Computed values

* vacant O site in amorphous In–Ga–Zn oxide (In:Ga:Zn = 4:1:1): DD-PBE0 (remark: a learned potential made the glass; may be too deep; leaves out levels buried in the valence band; some of its traps are shallow in r2SCAN, and may ionise in a larger cell) site-to-site standard deviation of the filled Kohn-Sham defect level, q = 0 0.38 eV